Calculated properties

Calculations on C₉H₁₁ClN₂O (No. 2) (at 0.5 GPa) with rVV10 (remark: doubtful) yield a hole effective mass (harmonic mean over directions) of 1.726 m_0.

With PBEsol, we obtain for Mg2CuAlTe4 (I-42m) a Debye temperature from elastic wave velocities of 203.8 K.

With rev-vdW-DF2, we obtain for GaAlS₂Se (No. 36) (+0.8% biaxial strain in the (010) plane) a volume of 21 Å3/atom.

With r2SCAN+rVV10, we obtain for Mo₂TiWTe₈ (No. 44) (-2.4% uniaxial strain along [010]) a volume of 26 Å3/atom.

With LDA, we obtain for OsSrF₆ (No. 166) (on the lattice of BaOsF6) a magnetic moment of 0.2 Bohr magnetons per atom.

Calculations on Sn₂Sb₂Te₃S₂ (No. 8) (-1.5% biaxial strain in the (100) plane) with LDA (remark: doubtful) yield an E(ε) − E(0) of 4.887 meV atom⁻¹.

With PBEsol, we obtain for Ag₂SrGeS₄ (No. 31) (-1.5% biaxial strain in the (100) plane) an electron effective mass of 0.20 m_0.

Calculations on GaIn₇P₂As₆ (No. 25) (+2% biaxial strain in the (001) plane) with HSE06 yield a computed band gap Eg of 0.4 eV.